ωB97M-V without VV10//ωB97X-D3(BJ) gives gaseous RuCl3 (name: ruthenium trichloride) a μ of 0.60 D.
PBE0-D3(BJ) predicts that gaseous MgCl(OMe) has an electric dipole moment of 1.62 D, a HOMO level of -7.44 eV, a calculated H-L gap of 6.00 eV, a ZPE of 111.6 kJ/mol, a S°_298 of 316 J/(mol K) and a harmonic frequency of the mode with the highest IR intensity of 1283 1/cm.
PBE0-D3(BJ) gives gaseous Cu(MeCp)2 an electric dipole moment of 0.66 D, a HOMO level of -5.41 eV, a calculated H-L gap of 2.59 eV, a ZPE of 579.2 kJ/mol, a S°_298 of 497 J/(mol K) and a harmonic frequency of the mode with the highest IR intensity of 1367 1/cm.
PBE0-D3(BJ) predicts that gaseous [BaEt2]2 has an electric dipole moment of 0.43 D, a HOMO level of -4.32 eV, a calculated H-L gap of 3.51 eV, a ZPE of 653.5 kJ/mol, a S°_298 of 603 J/(mol K) and a harmonic frequency of the mode with the highest IR intensity of 3008 1/cm.
PBE0-D3(BJ) predicts that gaseous MoCl5(NHtBu) has an electric dipole moment of 5.50 D, a HOMO level of -8.15 eV, a calculated H-L gap of 3.11 eV, a ZPE of 381.2 kJ/mol, a S°_298 of 537 J/(mol K) and a harmonic frequency of the mode with the highest IR intensity of 385 1/cm.
scalar-relativistic r²SCAN predicts that the manganese–lead neutral-atom pair in isolation (for the lowest state found, signed by the polarity of the lead end) has a dipole moment μ at an interatomic distance of 0.35 Å of -0.74 D, a dipole moment μ at an interatomic distance of 0.4 Å of 0.56 D, a dipole moment μ at an interatomic distance of 0.45 Å of 1.16 D, a dipole moment μ at an interatomic distance of 0.5 Å of -0.24 D, a dipole moment μ at an interatomic distance of 0.6 Å of 1.25 D and a dipole moment μ at an interatomic distance of 0.7 Å of 2.02 D.
ωB97M-V without VV10//ωB97X-D3(BJ) gives gaseous GeF4(SMe2) (name: (dimethyl sulfide)tetrafluorogermanium) a μ of 6.36 D.
scalar-relativistic r²SCAN predicts that the nickel–technetium neutral-atom pair in isolation (for the lowest state found, signed by the polarity of the technetium end) has a dipole moment μ at an interatomic distance of 0.7 Å of 2.80 D, a dipole moment μ at an interatomic distance of 0.8 Å of 2.93 D, a dipole moment μ at an interatomic distance of 0.9 Å of 2.72 D, a dipole moment μ at an interatomic distance of 1 Å of 2.45 D, a dipole moment μ at an interatomic distance of 1.1 Å of 2.61 D and a dipole moment μ at an interatomic distance of 1.2 Å of 2.51 D.